When TaVO₂F₆ (Amm2, #38) is calculated with HSE06, the theoretical min. direct gap is 4.14 eV and the theoretical band-gap energy (incl. SOC) is 4.14 eV. We ran r2SCAN on BiSc2O2 (I4/mmm) and found that its mass density is 6.42 g/cm³, its energy above the convex hull of competing phases is 22 meV/atom, its cohesive energy E_c is 5.98 eV/atom and its DOS(E_F) is 0.11 per eV per atom. When CsHf₆Zr₃N₁₂ (P31m, #157) is calculated with r2SCAN, the shear modulus is 32 GPa and the tensile modulus is 86 GPa. We ran PBEsol on Ti₂V₁₀W₃Ag₅ (P4/mmm, #123) and found that its shear modulus is 40 GPa and its tensile modulus is 112 GPa. We ran r2SCAN on Ni₂PtSi₆ (Immm, #71) and found that its volume is 14.0 Å3/atom. When KAg₃GaTa₃O₁₂ (P2₁/m, #11) is calculated with PBEsol, the mass density is 8.35 g/cm³, the energy above the convex hull of competing phases is 101 meV/atom and the DOS(E_F) is 0.25 per eV per atom. When Li2B5C2N3 (C2221) is calculated with r2SCAN, the volume is 9.0 Å3/atom. When Ge₂₀Si₃ (Pm3̄n, #223) is calculated with HSE06, the theoretical energy band gap is 1.78 eV. We ran r2SCAN on Sc₅Al (P6̄m2, #187) and found that its magnetic moment per atom is 0.00 μB/atom. We ran r²SCAN+rVV10 on an Er₂TeSe₂(0 1 1) slab (Immm, #71) and found that its specific surface energy is 0.49 J/m^2. We ran r²SCAN+rVV10 on Sc₂In₂C (P3̄m1, #164) and found that its enthalpy of formation is -0.60 eV/atom. When a Zr₂N₂Te(011̄2) slab (P3̄m1, #164) is calculated with r2SCAN, the vacuum work function is 4.72 eV. When antiperovskite Mg₃AsN is calculated with r²SCAN+rVV10, the compression modulus is 97 GPa. When Y₅Ge₄Se₁₄ (C2/m, #12) is calculated with r²SCAN+rVV10, the magnetic moment per atom is 0.00 μB/atom. We ran r2SCAN on He at an interstitial site in RbZr₂Ti₄Si₁₀AsTe (Imm2, #44) and found that its binding energy E_b of one inserted He atom is -0.82 eV, its lattice volume expansion due to a single helium interstitial is 7.9 Å^3 and its total magnetic moment of the cell with one extra He atom relative to the pristine cell is 0.00 μB. We ran r²SCAN+U on SrAg24Ni7F48 (P-1) and found that its compression modulus is 71 GPa. We ran r2SCAN on Hf₆IrGa₂ (Cmcm, #63) and found that its magnetic moment per atom is 0.00 μB/atom. When Sr₁₅AcBiHf₁₅O₄₈ (P1, #1) is calculated with r²SCAN0, the theoretical energy band gap is 4.87 eV. We ran r2SCAN on BaOs2As2 (I4/mmm) and found that its mass density is 10.23 g/cm³, its energy above the convex hull of competing phases is 145 meV/atom, its cohesive energy E_c is 5.28 eV/atom and its DOS(E_F) is 0.42 per eV per atom. We ran r2SCAN on La₃Cu₅ (Cmcm, #63) (remark: the magnetic order is undecided) and found that its maximum on-site magnetic moment is 0.10 μB, its spontaneous magnetization is 0.02 T and its absolute DOS spin polarization at E_F is 3 %. We ran HSE06 on RbNaSi₄O₉ (R3, #146) and found that its theoretical min. direct gap is 5.93 eV. We ran r²SCAN+rVV10 on CsZr₃InBi₄ (P6/mmm, #191) (remark: the magnetic order is undecided) and found that its magnetic moment per atom is 0.13 μB/atom. We ran r2SCAN on a NaZnAl₁₃Te₂₀(1 0 1̄) slab (P1, #1) and found that its specific surface energy is 0.18 J/m^2. We ran the study of adsorption in HSE06+D4 (starting from r²SCAN+rVV10's structures) on a La₃Ga₂Se₇(1 0 1) slab (P2₁, #4) (slab: large) and found that its ΔE_ads(CO) at the HSE06-D4 level is -0.56 eV.